DFT results

When S on O's site next to interstitial Na in alpha-quartz SiO2 (P3221) (charge 0, spin 1/2, about C1 symmetry, nucleus: S with 2 Si at 2.06 to 2.24 Å and 1 Na at 2.69 Å, part of the defect, 2.24 Å from the atom with the most spin) is calculated with PBEsol on HSE06 geometries, the quadrupole coupling eQVzz/h of ³³S is -18.4 MHz and the net spin on the atom (in its Voronoi cell) is 0.029 electrons.
We ran RPBE//rev-vdW-DF2 on the reaction (EtCp)* → cyclo[C(CHCH3)CHCHCHCH]* + H* on Co/Si-terminated CoSi2(110) (remark: not checked against measurements) and found that its reaction energy (each species adsorbed separately) is 0.20 eV.